Calculated properties

CsCaYI6 (P-31c) / r²SCAN+rVV10 / distance between the nearest yttrium and iodine atoms 3.03 Å / distance between the nearest calcium and iodine atoms 3.12 Å / distance between the nearest cesium and iodine atoms 3.75 Å